First-principles data

crystal & theory & remark & result \\
\hline
InAs0.75P0.25/InP on GaP0.25Sb0.75(110) & HSE06 + spin-orbit coupling & - & CBO (InP relative to InAs0.75P0.25) 0.252 eV; VBO (InAs0.75P0.25 relative to InP) 0.412 eV; theoretical energy gap of InAs0.75P0.25 0.589 eV; theoretical energy gap of InP 1.25 eV \\
interface of In0.5625Al0.3125Ga0.125As with GaSb0.5625As0.4375 on InAs(110) & HSE06 + spin-orbit coupling & - & CBO (GaSb0.5625As0.4375 relative to In0.5625Al0.3125Ga0.125As) 0.118 eV; VBO (In0.5625Al0.3125Ga0.125As relative to GaSb0.5625As0.4375) -0.533 eV; theoretical energy gap of In0.5625Al0.3125Ga0.125As 0.550 eV; theoretical energy gap of GaSb0.5625As0.4375 0.135 eV \\
Si/Si0.71875Ge0.15625Sn0.125 on Si(110) & HSE06 + spin-orbit coupling & - & CBO (Si0.71875Ge0.15625Sn0.125 relative to Si) -0.214 eV; VBO (Si relative to Si0.71875Ge0.15625Sn0.125) -0.645 eV; theoretical energy gap of Si 1.12 eV; theoretical energy gap of Si0.71875Ge0.15625Sn0.125 0.264 eV \\
interface of GaSb0.5625As0.4375 with GaSb0.375As0.625 on InP(001) & HSE06 + spin-orbit coupling & - & CBO (GaSb0.375As0.625 relative to GaSb0.5625As0.4375) -0.136 eV; VBO (GaSb0.5625As0.4375 relative to GaSb0.375As0.625) 0.0805 eV; theoretical energy gap of GaSb0.5625As0.4375 0.693 eV; theoretical energy gap of GaSb0.375As0.625 0.637 eV \\
interface of Ga0.75Al0.25Sb with In0.875Al0.125As0.5625Sb0.4375 on AlAs0.125Sb0.875(001) & HSE06 + spin-orbit coupling & - & CBO (In0.875Al0.125As0.5625Sb0.4375 relative to Ga0.75Al0.25Sb) -0.744 eV; VBO (Ga0.75Al0.25Sb relative to In0.875Al0.125As0.5625Sb0.4375) 0.134 eV; theoretical energy gap of Ga0.75Al0.25Sb 0.885 eV; theoretical energy gap of In0.875Al0.125As0.5625Sb0.4375 0.275 eV \\
CdTe/MgSe0.125Te0.875 on CdTe(001) & HSE06 + spin-orbit coupling & - & CBO (MgSe0.125Te0.875 relative to CdTe) 0.861 eV; VBO (CdTe relative to MgSe0.125Te0.875) 0.639 eV; theoretical energy gap of CdTe 1.27 eV; theoretical energy gap of MgSe0.125Te0.875 2.77 eV \\
interface of Al0.625In0.375As with Al0.25Ga0.75As0.25Sb0.75 on InP(001) & HSE06 + spin-orbit coupling & - & CBO (Al0.25Ga0.75As0.25Sb0.75 relative to Al0.625In0.375As) 0.236 eV; VBO (Al0.625In0.375As relative to Al0.25Ga0.75As0.25Sb0.75) -0.848 eV; theoretical energy gap of Al0.625In0.375As 1.61 eV; theoretical energy gap of Al0.25Ga0.75As0.25Sb0.75 0.999 eV \\
interface of Ga0.0625Al0.9375Sb with GaSb on InAs(001) & HSE06 + spin-orbit coupling & - & CBO (GaSb relative to Ga0.0625Al0.9375Sb) -0.361 eV; VBO (Ga0.0625Al0.9375Sb relative to GaSb) -0.415 eV; theoretical energy gap of Ga0.0625Al0.9375Sb 1.39 eV; theoretical energy gap of GaSb 0.610 eV \\
interface of Pb0.5Ba0.5ZrO3 with Sr0.5Ba0.5ZrO3 on PbZrO3(001) & a dielectric-dependent hybrid + spin-orbit coupling & this method failed a lab check: barrier for electrons & CBO (Sr0.5Ba0.5ZrO3 relative to Pb0.5Ba0.5ZrO3) 0.325 eV \\
interface of Ga0.5625In0.4375As with Al0.5625In0.4375P on In0.375Al0.625As(001) & HSE06 + spin-orbit coupling & - & CBO (Al0.5625In0.4375P relative to Ga0.5625In0.4375As) 0.505 eV; VBO (Ga0.5625In0.4375As relative to Al0.5625In0.4375P) 0.628 eV; theoretical energy gap of Ga0.5625In0.4375As 0.719 eV; theoretical energy gap of Al0.5625In0.4375P 1.85 eV \\
interface of Cd0.3125Zn0.6875Se with Mg0.5Zn0.5S on GaAs(001) & HSE06 + spin-orbit coupling & - & CBO (Mg0.5Zn0.5S relative to Cd0.3125Zn0.6875Se) 0.701 eV; VBO (Cd0.3125Zn0.6875Se relative to Mg0.5Zn0.5S) 1.11 eV; theoretical energy gap of Cd0.3125Zn0.6875Se 1.89 eV; theoretical energy gap of Mg0.5Zn0.5S 3.70 eV \\
interface of Ga0.875Al0.125Sb with Al0.875In0.125Sb on GaSb(001) & HSE06 + spin-orbit coupling & - & CBO (Al0.875In0.125Sb relative to Ga0.875Al0.125Sb) 0.361 eV; VBO (Ga0.875Al0.125Sb relative to Al0.875In0.125Sb) 0.275 eV; theoretical energy gap of Ga0.875Al0.125Sb 0.716 eV; theoretical energy gap of Al0.875In0.125Sb 1.35 eV \\
interface of Ga0.5625In0.4375Sb with In0.3125Al0.6875As0.3125Sb0.6875 on In0.375Al0.625Sb(001) & HSE06 + spin-orbit coupling & - & CBO (In0.3125Al0.6875As0.3125Sb0.6875 relative to Ga0.5625In0.4375Sb) 0.429 eV; VBO (Ga0.5625In0.4375Sb relative to In0.3125Al0.6875As0.3125Sb0.6875) 0.316 eV; theoretical energy gap of Ga0.5625In0.4375Sb 0.227 eV; theoretical energy gap of In0.3125Al0.6875As0.3125Sb0.6875 0.971 eV \\
interface of Mg0.1875Cd0.0625Zn0.75O with Mg0.3125Cd0.0625Zn0.625O on Mg0.1875Cd0.0625Zn0.75O(10−10) & HSE06 + spin-orbit coupling & - & CBO (Mg0.3125Cd0.0625Zn0.625O relative to Mg0.1875Cd0.0625Zn0.75O) 0.165 eV; theoretical energy gap of Mg0.1875Cd0.0625Zn0.75O 2.70 eV; theoretical energy gap of Mg0.3125Cd0.0625Zn0.625O 2.88 eV \\
interface of Ga0.875In0.125Sb with In0.3125Ga0.6875As0.25Sb0.75 on InP0.75Sb0.25(001) & HSE06 + spin-orbit coupling & - & CBO (In0.3125Ga0.6875As0.25Sb0.75 relative to Ga0.875In0.125Sb) -0.276 eV; VBO (Ga0.875In0.125Sb relative to In0.3125Ga0.6875As0.25Sb0.75) 0.0913 eV; theoretical energy gap of Ga0.875In0.125Sb 0.482 eV; theoretical energy gap of In0.3125Ga0.6875As0.25Sb0.75 0.298 eV \\
interface of ZnO with Zn0.8125Mg0.1875O on ZnO(0001) & HSE06 + spin-orbit coupling & - & CBO (Zn0.8125Mg0.1875O relative to ZnO) 0.244 eV; theoretical energy gap of ZnO 2.47 eV; theoretical energy gap of Zn0.8125Mg0.1875O 2.86 eV \\
interface of β-Ga1.5Al0.5O3 with β-Al1.25In0.5Ga0.25O3 on β-Al1.25In0.5Ga0.25O3(010) & a dielectric-dependent hybrid + spin-orbit coupling & - & CBO (β-Al1.25In0.5Ga0.25O3 relative to β-Ga1.5Al0.5O3) -0.0407 eV; theoretical energy gap of β-Ga1.5Al0.5O3 5.40 eV; theoretical energy gap of β-Al1.25In0.5Ga0.25O3 5.59 eV \\
interface of GaSb0.25As0.75 with Ga0.75Al0.25As on AlAs0.875Sb0.125(001) & HSE06 + spin-orbit coupling & - & CBO (Ga0.75Al0.25As relative to GaSb0.25As0.75) 0.153 eV; VBO (GaSb0.25As0.75 relative to Ga0.75Al0.25As) 0.401 eV; theoretical energy gap of GaSb0.25As0.75 0.887 eV; theoretical energy gap of Ga0.75Al0.25As 1.44 eV \\
Si/Si0.90625Sn0.09375 on Si0.6875Ge0.3125(001) & HSE06 + spin-orbit coupling & - & CBO (Si0.90625Sn0.09375 relative to Si) 0.171 eV; theoretical energy gap of Si 0.918 eV; theoretical energy gap of Si0.90625Sn0.09375 0.850 eV \\
interface of ZnTe0.3125S0.6875 with Ge on GaAs(110) & HSE06 + spin-orbit coupling & this method failed a lab check: barrier for electrons & CBO (Ge relative to ZnTe0.3125S0.6875) -0.0731 eV \\
interface of Zn0.625Mg0.375Se0.5Te0.5 with CdSe0.125S0.875 on InP(001) & HSE06 + spin-orbit coupling & - & CBO (CdSe0.125S0.875 relative to Zn0.625Mg0.375Se0.5Te0.5) -1.13 eV; VBO (Zn0.625Mg0.375Se0.5Te0.5 relative to CdSe0.125S0.875) 0.856 eV; theoretical energy gap of Zn0.625Mg0.375Se0.5Te0.5 2.24 eV; theoretical energy gap of CdSe0.125S0.875 1.97 eV \\
interface of GaAs with Ga0.25In0.75P on GaAs(001) & HSE06 + spin-orbit coupling & - & CBO (Ga0.25In0.75P relative to GaAs) -0.0551 eV; VBO (GaAs relative to Ga0.25In0.75P) 0.366 eV; theoretical energy gap of GaAs 1.30 eV; theoretical energy gap of Ga0.25In0.75P 1.61 eV \\
GaAs/Al0.875Ga0.125As0.3125P0.6875 on GaAs(001) & HSE06 + spin-orbit coupling & - & CBO (Al0.875Ga0.125As0.3125P0.6875 relative to GaAs) -0.155 eV; VBO (GaAs relative to Al0.875Ga0.125As0.3125P0.6875) 0.721 eV; theoretical energy gap of GaAs 1.30 eV; theoretical energy gap of Al0.875Ga0.125As0.3125P0.6875 1.87 eV \\
interface of CdSe with Zn0.4375Cd0.1875Mg0.375Se on Zn0.125Cd0.875Se(001) & HSE06 + spin-orbit coupling & - & CBO (Zn0.4375Cd0.1875Mg0.375Se relative to CdSe) 0.679 eV; VBO (CdSe relative to Zn0.4375Cd0.1875Mg0.375Se) 0.188 eV; theoretical energy gap of CdSe 1.37 eV; theoretical energy gap of Zn0.4375Cd0.1875Mg0.375Se 2.24 eV \\